Computed values

DFT-HSE06 gives orthorhombic Bi₃YO₄Se₂ [Amm2, #38] a ΔH_mix relative to Bi₂O₂Se (I4/mmm) and Y₂O₂Se (I4/mmm) of 0.314 meV atom⁻¹.